DFT results

Calculations on the O-vacancy pair (O_i–V_Nb) in niobium (Nb) (No. 229) with r²SCAN (remark: not checked against measurements) yield a formation energy relative to that of O's most stable site of 2.12 eV.